Calculated properties

Fe2MnGeN [I4/mcm, #140] was studied in PBEsol (remark: not the ground state), where its second-order elastic constant C33 equals 368.9 GPa, its second-order elastic constant C44 equals 95.86 GPa, its maximum site-projected spin moment equals 1.030 Bohr magnetons, its Poisson's ratio νH in the Hill approximation equals 0.306, its speed of sound (longitudinal, polycrystalline) equals 6.797 km s⁻¹ and its transverse wave speed cT in a polycrystalline solid equals 3.592 km s⁻¹. Within HSE06, Hf2W2C3Si [P63/mmc, #194] is found to have a second-order elastic constant C33 of 422.6 GPa, a second-order elastic constant C44 of 187.7 GPa and a Poisson's ratio νH in the Hill approximation of 0.238. Within PBEsol, IrAlF6 [R-3, #148] is found to have a second-order elastic constant C33 of 109.1 GPa, a second-order elastic constant C44 of 73.41 GPa, a Poisson's ratio νH in the Hill approximation of 0.167, a speed of sound (longitudinal, polycrystalline) of 4.090 km s⁻¹, a transverse wave speed cT in a polycrystalline solid of 2.587 km s⁻¹ and a Debye temperature derived from elastic moduli of 376.1 K. SrCuBi [R3m] was studied in PBEsol, where its second-order elastic constant C33 equals 50.39 GPa, its second-order elastic constant C44 equals 13.90 GPa, its Poisson's ratio νH in the Hill approximation equals 0.279, its speed of sound (longitudinal, polycrystalline) equals 3.145 km s⁻¹, its transverse wave speed cT in a polycrystalline solid equals 1.742 km s⁻¹ and its Debye temperature derived from elastic moduli equals 191.4 K. Within PBEsol, Ba2Cu6P3 [P-62m, #189] is found to have a second-order elastic constant C33 of 155.3 GPa, a second-order elastic constant C44 of 30.74 GPa and a Poisson's ratio νH in the Hill approximation of 0.346. Ta5Ti2C7 [R-3m] was studied in PBEsol, where its second-order elastic constant C33 equals 554.0 GPa, its second-order elastic constant C44 equals 249.3 GPa and its Poisson's ratio νH in the Hill approximation equals 0.223. Within PBEsol, Mg3Ir2PdIn3 [P-62m, #189] is found to have a second-order elastic constant C33 of 136.7 GPa, a second-order elastic constant C44 of 43.48 GPa, a Poisson's ratio νH in the Hill approximation of 0.323, a speed of sound (longitudinal, polycrystalline) of 4.251 km s⁻¹, a transverse wave speed cT in a polycrystalline solid of 2.174 km s⁻¹ and a Debye temperature derived from elastic moduli of 278.3 K. Within PBEsol, Ti7C2N5 [R-3m] is found to have a second-order elastic constant C33 of 532.7 GPa, a second-order elastic constant C44 of 222.7 GPa and a Poisson's ratio νH in the Hill approximation of 0.215. Within PBEsol, V6Mo [R-3, #148] is found to have a second-order elastic constant C33 of 277.0 GPa, a second-order elastic constant C44 of 70.61 GPa, a Poisson's ratio νH in the Hill approximation of 0.386, a speed of sound (longitudinal, polycrystalline) of 6.233 km s⁻¹, a transverse wave speed cT in a polycrystalline solid of 2.690 km s⁻¹ and a Debye temperature derived from elastic moduli of 382.2 K. Zr2SiGeO8 [I-4m2, #119] was studied in SOGGA, where its second-order elastic constant C33 equals 450.4 GPa, its second-order elastic constant C44 equals 91.46 GPa, its Poisson's ratio νH in the Hill approximation equals 0.312, its speed of sound (longitudinal, polycrystalline) equals 8.178 km s⁻¹, its transverse wave speed cT in a polycrystalline solid equals 4.276 km s⁻¹ and its Debye temperature derived from elastic moduli equals 634.9 K. ScFeSi [I4/mmm, #139] was studied in PBEsol, where its second-order elastic constant C33 equals 193.5 GPa, its second-order elastic constant C44 equals 49.38 GPa, its Poisson's ratio νH in the Hill approximation equals 0.251, its speed of sound (longitudinal, polycrystalline) equals 6.769 km s⁻¹, its transverse wave speed cT in a polycrystalline solid equals 3.905 km s⁻¹ and its Debye temperature derived from elastic moduli equals 522.0 K. Within PBEsol, Sr3Ta2TiO9 [P-3m1, #164] is found to have a second-order elastic constant C33 of 288.7 GPa, a second-order elastic constant C44 of 120.2 GPa and a Poisson's ratio νH in the Hill approximation of 0.278.